We ran r2SCAN on wurtz-stannite Cu$_2$MgSiSe$_4$ and found that its coherence fraction κ$_C$/(κ$_P$ + κ$_C$) at 300 K from r2SCAN BTE calculations is 4 %, its κ$_{ph}$ anisotropy ratio (max/min, 300 K, r2SCAN-BTE) is 1.22, its κ$_{lat}$ along the lowest-conductivity axis (T = 300 K, BTE, r²SCAN) is 3.08 W/(m·K), its average phonon broadening relative to mode frequency at 300 K from the BTE with the r2SCAN functional is 2.3 %, its maximum directional lattice thermal conductivity at 300 K from the Boltzmann transport equation with r2SCAN is 3.76 W/(m·K) and its mean free path above which phonons carry half of the heat at 300 K (Boltzmann transport, r²SCAN) is 130.0 nm.